DD-PBE0 on HSE06 geometries run on β-Si3N4 in #176, Au in an interstitial position, charge -2, spin 1/2, about Cs symmetry, nucleus: Si with 5 N at 1.73 to 2.05 Å, 3.58 Å from the atom with the most spin (remark: this charge is never the stable one) finished: net spin on the atom (in its Voronoi cell) = 0.012 electrons
r2SCAN on HSE06 geometries run on c-Si, Ge in an interstitial position, charge +1, spin 1/2, about C3v symmetry, nucleus: Si with 4 Si at 2.35 to 2.36 Å, 5.76 Å from the atom with the most spin, mean of 3 alike (remark: this charge is never the stable one; probably depends on the cell's size) finished: net spin on the atom (in its Voronoi cell) = 0.004 electrons
r2SCAN on HSE06 geometries run on alpha-quartz SiO2, substitutional Os on the Si site, charge +1, spin 1/2, about C2 symmetry, nucleus: Si with 4 O at 1.59 to 1.67 Å, 3.18 Å from the atom with the most spin, mean of 2 alike finished: net spin on the atom (in its Voronoi cell) = 0.003 electrons
PBEsol on HSE06 geometries run on monoclinic HfO2 in P21/c, Al on Hf's site next to a vacancy of O, charge 0, spin 1/2, on the O site with 3 Hf at a mean 2.08 Å, about C1 symmetry, nucleus: Hf with 6 O at 2.03 to 2.22 Å, with the most spin finished: net spin on the atom (in its Voronoi cell) = 0.299 electrons
DD-PBE0 on HSE06 geometries run on 4H-SiC, Fe in an interstitial position, 4H polytype, charge -1, spin 1/2, about C1 symmetry, nucleus: Si with 4 C at 1.88 to 2.00 Å and 1 Fe at 2.22 Å, 2.22 Å from the atom with the most spin finished: net spin on the atom (in its Voronoi cell) = 0.003 electrons
DD-PBE0 on HSE06 geometries run on zinc-blende InP in #216, In vacancy, charge -2, spin 1/2, about C3v symmetry, nucleus: P with 3 In at 2.51 to 2.53 Å, 4.0 Å from the atom with the most spin, mean of 3 alike finished: net spin on the atom (in its Voronoi cell) = 0.022 electrons
hybrid DFT (HSE06) run on sinoite (Si2N2O), oxygen divacancy, charge -1, spin 1/2, about Cs symmetry, nucleus: Si with 1 O at 1.64 Å and 3 N at 1.72 to 1.74 Å, 3.07 Å from the atom with the most spin, mean of 2 alike finished: net spin on the atom (in its Voronoi cell) = 0.002 electrons, net s spin on the atom (in its PAW sphere) = 0.002 electrons, net p spin on the atom (in its PAW sphere) = 0.001 electrons